Calculated properties

According to ωB97M-V//ωB97X-D3(BJ), the gas-phase abstraction W((CH3)3CN)2(N(CH3)2)2 + OH → W(CH3C(CH2)(CH3)N)((CH3)3CN)(N(CH3)2)2 + H2O (remark: this method missed its lab check on activation energies) has a ΔH‡ (298 K, doublet path, vs. separated reactants) of -14.6 kJ/mol.
According to PBEsol on r²SCAN geometries, Be migration by the vacancy mechanism in ZrSi2 (Cmcm) (on Si's site, paired with a vacancy of Si, axes c < a < b, rich limits set by the pure elements or spontaneous vacancies, ignoring other compounds) (remark: the same calculation in r2SCAN missed its lab check; diffusion in real samples may be far faster) has an Ea for diffusion, equilibrium cv, Zr-rich of 1.56 eV and an Ea for diffusion, equilibrium cv, Si-rich of 2.70 eV.
According to PBEsol on r²SCAN geometries, interstitial Ta in Mo3Si (Pm-3n) (remark: not checked against measurements; it pushes an atom of Mo off its site) has a solution energy of Ta relative to bulk Ta of 7.23 eV.
At the HSE06 level, the Al_Si–Mg_Si complex in 4H-silicon carbide (4H polytype, charge 0, spin 3/2, on the hexagonal site of Si and the quasi-cubic site of Si, about Cs symmetry, nucleus: Al with 4 C at 1.96 to 1.99 Å, part of the defect, 1.96 Å from the atom with the most spin) (remark: the isotropic part lacks core polarization) shows a ²⁷Al Fermi contact coupling A_iso of -8.97 MHz and an axial part b of the aluminum-27 hyperfine interaction (A∥ = A_iso + 2b) of 1.11 MHz.
According to r²SCAN+rVV10, a free-standing (101) film of 5 cation layers cut from tetragonal (P42/nmc) Hf0.5Zr0.5O2 (indexed on a 3.6 × 3.6 × 5.2 Å cell, Hf and Zr in alternate planes, with 4 HF taken up on each face per 45 Å² cell) (remark: not checked against measurements; it may have no barrier to the lower form; sensitive to the arrangement of H; only metastable; the k-mesh can miss a band edge) has a depth of the conduction band minimum below the higher of the two surface vacuum levels of 2.13 eV and a χ (surface with lower E_vac) of 1.91 eV.
At the r2SCAN level, a Ga atom (bonded to 5 O; 3.61 Å from the defect) at an O vacancy holding one H (charge +1; as H on metal; the missing O was bonded to 3 Ga; nearest metals Ga at 1.8 Å, Ga at 2.2 Å, Ga at 2.3 Å, Ga at 3.1 Å and Ga at 3.6 Å) in Ga2O3 (amorphous) (remark: not checked against measurements; a learned potential made the glass; without the cell's charged background, about 0.2 eV higher per unit of positive charge; with the core hole its sign may differ) shows a Ga 1s binding energy shift without final-state effects, relative to the Ga average in the defect-free film of -0.50 eV and a defect-induced initial-state shift in the Ga 1s binding energy of the same atom of -0.16 eV.
At the r²SCAN+rVV10 level, a surface O atom (bonded to Hf, and to C of the adsorbate; 0.6 Å above the adsorbate-free surface's top heavy atom) beside intact adsorbed Cr(CO)6 on OH-terminated m-HfO2(-111) (terminal OH: 2.3 nm⁻², bridging OH: 2.3 nm⁻²) (coverage 0.76 × 10¹⁴ cm⁻²) (remark: a bond of the surface opens) shows an O–Hf bond length of 2.23 Å and an O–C(ads) bond length of 1.28 Å.
At the r2SCAN level, pentatungsten trisilicide (I4/mcm) (W5Si3 prototype, [100] tensile loading, all other stresses zero) shows a ρv² of the slowest elastic wave at 15% elongation of 25.6 GPa.
According to r²SCAN on HSE06 geometries, the Cd_Ga–V_N complex in gallium nitride (charge +1, spin 1/2, about Cs symmetry, nucleus: Ga with 4 N at 1.93 to 1.99 Å, 6.23 Å from the atom with the most spin, mean of 2 alike) (remark: this charge is never the stable one) has a ⁶⁹Ga quadrupolar coupling constant CQ of 12.4 MHz and a Voronoi spin population of the atom of 0.004 electrons.
According to r²SCAN+rVV10, Mo(CO)6 on the clean wurtzite ZnO(10-10) surface (molecular adsorbate, areal density 0.75 nm⁻²) has a net Bader charge of the adsorbate of -0.03 e and an adsorption-induced vacuum level shift of -0.16 eV.
According to RPBE+D4, Ru replacing Si at the bilayer graphene/C54 TiSi2(001) coincidence interface (1 solute per 0.59 nm² of interface area, 1:4 surface unit-cell matching, 0.1° relative rotation, graphene strains -2.8% and -3.4%, a ≤ b ≤ c axis order) (remark: the same calculation in r2SCAN missed its lab check; an idealized interface, with no sites tried inside the graphene; may depend strongly on the coverage; the fracture surfaces are metastable) has a ΔW_sep per solute atom (Rice-Wang), solute on the TiSi2 fracture surface, negative for embrittlement of -0.23 eV.
At the rev-vdW-DF2 level, the reaction Sc(N(CH3)2)3* → Sc(CH3NCH2)(N(CH3)2)2* + H* on Al/Sc-terminated Al3Sc(111) precovered with 5.4 C2H5 per nm² (in-plane cell area 2.03 nm²) (remark: this method missed its lab check on clean surfaces' barriers; the barrier may be too high, as the path starts above the reactants' lowest state) shows a barrier height from the adsorbed reactant to the transition state of 1.28 eV and a transition-state level on the energy profile, with the gas-phase reactant as zero of 0.33 eV.